CdInAlTe4 (space group No. 82) was studied in WC (remark: doubtful: it includes the strain energy of another functional's geometry), where its ΔEf equals -0.35 eV/atom.
TaTiSi4 (space group Cm) was studied in r²SCAN, where its ΔEf equals -0.04 eV/atom.